La5Mg2In in I4/mmm / r2SCAN meta-GGA / minimum lanthanum–indium bond distance d_min: 3.49 angstrom / d_NN(La–La): 3.49 angstrom / minimum lanthanum–magnesium bond distance d_min: 3.49 angstrom
Y2MnSn2 in C2/m / r2SCAN meta-GGA / minimum manganese–tin bond distance d_min: 2.66 angstrom / minimum yttrium–tin bond distance d_min: 3.13 angstrom
KBa3NpS6 in R-3c / r2SCAN+rVV10 / minimum neptunium–sulfur bond distance d_min: 2.62 angstrom / minimum potassium–sulfur bond distance d_min: 3.12 angstrom / minimum barium–sulfur bond distance d_min: 3.24 angstrom
(C3H6O)(Br2) in C2/c / r2SCAN+rVV10 / minimum carbon–hydrogen bond distance d_min: 1.09 angstrom / minimum carbon–oxygen bond distance d_min: 1.23 angstrom / d_NN(Br–Br): 2.36 angstrom
TiMn4Pt15 in P4/mmm / r2SCAN meta-GGA / minimum manganese–platinum bond distance d_min: 2.75 angstrom / d_NN(Pt–Pt): 2.75 angstrom / minimum titanium–platinum bond distance d_min: 2.75 angstrom
Ta2VF12 in P-1 / r2SCAN+U+rVV10 / minimum tantalum–fluorine bond distance d_min: 1.85 angstrom / minimum vanadium–fluorine bond distance d_min: 2.06 angstrom
SrCaPb2Cl8 in P2/m / r2SCAN+rVV10 / minimum calcium–chlorine bond distance d_min: 2.74 angstrom / minimum strontium–chlorine bond distance d_min: 2.87 angstrom / minimum lead–chlorine bond distance d_min: 2.89 angstrom
CsAs2Te in P2_1/m / r2SCAN+rVV10 / d_NN(As–As): 2.45 angstrom / minimum arsenic–tellurium bond distance d_min: 2.57 angstrom / minimum cesium–arsenic bond distance d_min: 3.66 angstrom
Ta5AlGe2 in I4/mcm / r2SCAN meta-GGA / d_NN(Ge–Ge): 2.54 angstrom / minimum tantalum–germanium bond distance d_min: 2.60 angstrom / minimum tantalum–aluminum bond distance d_min: 2.76 angstrom
BaCaHfSnO6 in F-43m / r2SCAN meta-GGA / minimum tin–oxygen bond distance d_min: 2.04 angstrom / minimum hafnium–oxygen bond distance d_min: 2.06 angstrom / minimum barium–oxygen bond distance d_min: 2.90 angstrom / minimum calcium–oxygen bond distance d_min: 2.90 angstrom
NdOs2Si2 in I4/mmm / r2SCAN meta-GGA / minimum osmium–silicon bond distance d_min: 2.39 angstrom / minimum neodymium–osmium bond distance d_min: 3.24 angstrom
Ni3PdSi4 in P21/m / r2SCAN meta-GGA / minimum nickel–silicon bond distance d_min: 2.26 angstrom / minimum palladium–silicon bond distance d_min: 2.38 angstrom
Co2Nb4MoSe12 in C2/m / r2SCAN+rVV10 / minimum cobalt–selenium bond distance d_min: 2.34 angstrom / minimum molybdenum–selenium bond distance d_min: 2.50 angstrom / minimum niobium–selenium bond distance d_min: 2.53 angstrom
Sc13In2 in P-1 / r2SCAN meta-GGA / minimum scandium–indium bond distance d_min: 2.97 angstrom / d_NN(Sc–Sc): 3.05 angstrom
Ta5Mo in P2/m / r2SCAN meta-GGA / minimum tantalum–molybdenum bond distance d_min: 2.79 angstrom / d_NN(Ta–Ta): 2.83 angstrom
Cs2PtBr2Cl4 in I4/mmm / r2SCAN+rVV10 / minimum platinum–chlorine bond distance d_min: 2.34 angstrom / minimum platinum–bromine bond distance d_min: 2.49 angstrom / minimum cesium–chlorine bond distance d_min: 3.62 angstrom